TASK gives O interstitial in the interfacial region of amorphous Al<sub>2</sub>O<sub>3</sub> on the (-201) surface of β-Ga<sub>2</sub>O<sub>3</sub> (0.7 Å into the β-Ga2O3 from interface 1, bonded to 1 Al + 1 Ga + 1 O at charge +1, bonded to 3 Al at charge -2) (remark: one site in one model; the same calculation in HSE06 missed its lab check) a (+1/0) defect level above E<sub>V</sub> of β-Ga<sub>2</sub>O<sub>3</sub> of 0.57 eV.